* Li6AgPdGa4Al6 (P-62m): GGA-PBEsol cell volume per atom 15.5 Å3/atom
* Sc2AsPS8 (P1): rev-vdW-DF2 cell volume per atom 22.1 Å3/atom
* Mn2CoPd8 (C2/m): GGA-PBEsol cell volume per atom 14.1 Å3/atom
* ordered BaSi0.75Ge2.25 (Cm): GGA-PBEsol cell volume per atom 22.8 Å3/atom